Calculations on C12H22Br2MgN10O6 (P-1, no. 2) with r²SCAN+rVV10 yield an elastic constant (C45) of 2.0 GPa, an elastic constant (C46) of 0.3 GPa and an elastic constant (C56) of 1.0 GPa.
Calculations on Ca2Mg2As3 (C2/m, no. 12) with DFT (r2SCAN) yield an elastic constant (C44) of 36.6 GPa, an elastic constant (C55) of 35.0 GPa, an elastic constant (C66) of 26.4 GPa, an elastic constant (C15) of -7.4 GPa, an elastic constant (C25) of 1.1 GPa and an elastic constant (C35) of -9.2 GPa.
With DFT (r2SCAN), we obtain for MgPtGa3 (I4mm, no. 107) an elastic constant (C11) of 106 GPa, an elastic constant (C12) of 84.1 GPa, an elastic constant (C13) of 56.3 GPa, an elastic constant (C33) of 203 GPa, an elastic constant (C44) of 25.2 GPa and an elastic constant (C66) of 34.7 GPa.
Calculations on C4H7I2NS2 (Cc, no. 9) with r²SCAN+rVV10 yield an elastic constant (C44) of 3.8 GPa, an elastic constant (C55) of 4.9 GPa, an elastic constant (C66) of 10.9 GPa, an elastic constant (C15) of 0.6 GPa, an elastic constant (C25) of 0.2 GPa and an elastic constant (C35) of 0.0 GPa.
With DFT (r2SCAN), we obtain for dysprosium aluminium borate (R32, no. 155) an elastic constant (C11) of 420 GPa, an elastic constant (C12) of 214 GPa, an elastic constant (C13) of 99.8 GPa, an elastic constant (C33) of 277 GPa, an elastic constant (C44) of 75.5 GPa and an elastic constant (C14) of 25.7 GPa.
Calculations on SrCuPS4 (I-4) with r²SCAN+rVV10 yield an elastic constant (C11) of 64.5 GPa, an elastic constant (C12) of 26.9 GPa, an elastic constant (C13) of 29.6 GPa, an elastic constant (C33) of 34.0 GPa, an elastic constant (C44) of 16.0 GPa and an elastic constant (C66) of 10.9 GPa.
With r²SCAN+rVV10, we obtain for Ba2MgCu3Sb4 (P-4m2, no. 115) an elastic constant (C11) of 98.8 GPa, an elastic constant (C12) of 49.8 GPa, an elastic constant (C13) of 38.5 GPa, an elastic constant (C33) of 96.0 GPa, an elastic constant (C44) of 44.1 GPa and an elastic constant (C66) of 31.5 GPa.
With DFT (r2SCAN), we obtain for Mg2AuSn (P4/mmm, no. 123) an elastic constant (C11) of 92.0 GPa, an elastic constant (C12) of 49.0 GPa, an elastic constant (C13) of 52.4 GPa, an elastic constant (C33) of 67.7 GPa, an elastic constant (C44) of 9.2 GPa and an elastic constant (C66) of 24.7 GPa.
Calculations on BaYMn4P4 (P4/mmm, no. 123) with DFT (r2SCAN) yield an elastic constant (C11) of 150 GPa, an elastic constant (C12) of 36.8 GPa, an elastic constant (C13) of 34.4 GPa, an elastic constant (C33) of 76.7 GPa, an elastic constant (C44) of 39.1 GPa and an elastic constant (C66) of 51.2 GPa.
With DFT (r2SCAN), we obtain for SrAg2GeSeS3 (P1) an elastic constant (C45) of 1.2 GPa, an elastic constant (C46) of 3.0 GPa and an elastic constant (C56) of -4.6 GPa.
Calculations on barium platinate (C2/m, no. 12) with DFT (r2SCAN) yield an elastic constant (C46) of 4.4 GPa.
With DFT (r2SCAN), we obtain for Nb2Mn3Ir (P63/mmc) an elastic constant (C11) of 285 GPa, an elastic constant (C12) of 96.4 GPa, an elastic constant (C13) of 94.5 GPa, an elastic constant (C33) of 342 GPa and an elastic constant (C44) of 111 GPa.